Simulation summary

WC predicts that TcAg2FCl5 in I4mm, #107 (lattice parameters set to K2TcFCl5 values) has a density of states N(E) averaged over approximately E_F ± 0.2 eV of 1.065 states/eV per atom.